DFT-HSE06 predicts that a Si dangling bond with two Si and one O back-bonds near the SiO2/Si(001) interface (model 3) (0.7 Å into the Si from interface 2, total charge -1, reaction: Si-H + H in a bond of the channel → bare Si + H2) (remark: one path at one site in one model; the bonds that change differ from those named; the products have a lower arrangement; this method missed its lab check) has an energy of the final state relative to the neutral dangling bond alone, H2 in the gas and an electron at the conduction edge of Si of 0.86 eV.